First-principles data

Formula & Symmetry & Theory & Bulk modulus B_0 [GPa] \\
\hline
Cd3BeSSe3 & P3m1 & PBEsol & 56 \\
IrRhPt4Al8 & P2/m & r2SCAN & 181 \\
SnGe3C & Imm2 & MACE-MPA-0 (machine-learned potential) & 67 \\
Hg3Zn2Te5 & R3m & Stillinger-Weber (force field) & 47 \\